DFT results

Compound	Space group	Functional	VB1–VB2 splitting [eV]
Al3O3N	R-3m, No. 166	DFT (r2SCAN)	0.00
C8H9N3O2S2	P-1	r2SCAN+rVV10	0.15
CuP4S3I	Cmce, No. 64	r2SCAN+rVV10	0.04
C4H20N18O2	P-1, No. 2	r2SCAN+rVV10	0.10
SrAlSiH	P3m1, No. 156	DFT (r2SCAN)	0.12
neodymium oxyhydride	P4/nmm, No. 129	DFT (r2SCAN)	0.58
ScGaO3	C2/c, No. 15	DFT (r2SCAN)	0.33
barium cadmium pyrophosphate	P-1, No. 2	DFT (r2SCAN)	0.01
Cs3Rb(TeO3)2	P-3m1, No. 164	r2SCAN+rVV10	0.00
C12H12Na2O14Rb2	P-1, No. 2	r2SCAN+rVV10	0.03
Na2TlYBr6	R3, No. 146	r2SCAN+rVV10	0.59
Cu7PS6	P213, No. 198	DFT (r2SCAN)	0.00
anti-K2NiF4-type K4OBr2	-	r2SCAN+rVV10	0.00
Na3Ti2O2(PO4)2F	Fmm2	DFT (r2SCAN)	0.31
Ca(BF4)F	C2/c, No. 15	DFT (r2SCAN)	0.00
Sb2TeSe2	R3m, No. 160	r2SCAN+rVV10	0.63